Computed values

Mg4Bi2O [I4/mmm]
functional: SevenNet-0 (machine-learned potential)
shear modulus (Hill average): 11.75 GPa
Young's modulus (Hill average): 32.56 GPa
elastic constant C11: 78.06 GPa
elastic constant C12: 32.54 GPa
elastic constant C13: 34.41 GPa
elastic constant C33: 67.78 GPa

MoMnPt4Al2 [P4mm]
functional: PET-OMat-S (machine-learned potential)
shear modulus (Hill average): 60.63 GPa
Young's modulus (Hill average): 164.0 GPa
elastic constant C11: 227.1 GPa
elastic constant C12: 169.7 GPa
elastic constant C13: 146.5 GPa
elastic constant C33: 287.5 GPa

Sb4GaP3As2 [Cm]
functional: PET-MAD-S 1.6 (machine-learned potential)
shear modulus (Hill average): 21.98 GPa
Young's modulus (Hill average): 51.30 GPa
Poisson's ratio (Hill average): 0.167
longitudinal speed of sound in a polycrystal: 3.183 km/s
transverse speed of sound in a polycrystal: 2.013 km/s
elastic Debye temperature: 227.1 K

MoHf4CN4 [I4mm]
functional: MACE-MPA-0 (machine-learned potential)
shear modulus (Hill average): 140.9 GPa
Young's modulus (Hill average): 364.6 GPa
elastic constant C11: 492.6 GPa
elastic constant C12: 212.1 GPa
elastic constant C13: 175.3 GPa
elastic constant C33: 537.3 GPa

YSc3N2 [P6_3/mmc]
functional: PET-OMat-S (machine-learned potential)
shear modulus (Hill average): 42.30 GPa
Young's modulus (Hill average): 109.5 GPa
elastic constant C11: 208.8 GPa
elastic constant C12: 72.16 GPa
elastic constant C13: 16.67 GPa
elastic constant C33: 182.3 GPa

Ni3Au3Co [Imm2]
functional: EAM (force field)
shear modulus (Hill average): 31.13 GPa
Young's modulus (Hill average): 87.16 GPa
Poisson's ratio (Hill average): 0.400
longitudinal speed of sound in a polycrystal: 3.609 km/s
transverse speed of sound in a polycrystal: 1.474 km/s
elastic Debye temperature: 207.8 K

Hf6NO [P3]
functional: MACE-MPA-0 (machine-learned potential)
shear modulus (Hill average): 65.32 GPa
Young's modulus (Hill average): 172.8 GPa
highest zone-centre vibration of the computed cell: 478.9 cm⁻¹
energy relative to the R-3 order: -1.345 meV/atom
Poisson's ratio (Hill average): 0.323
longitudinal speed of sound in a polycrystal: 4.347 km/s

LaPdIn4Ga2 [P4/mmm]
functional: SevenNet-0 (machine-learned potential)
shear modulus (Hill average): 10.30 GPa
Young's modulus (Hill average): 29.27 GPa
elastic constant C11: 75.74 GPa
elastic constant C12: 51.61 GPa
elastic constant C13: 55.84 GPa
elastic constant C33: 76.44 GPa